Simulation summary

Q: What does DFT (r2SCAN) give for Ca2Pt [Pnma]?
A: The net magnetic moment μ is 0.0 μB/atom.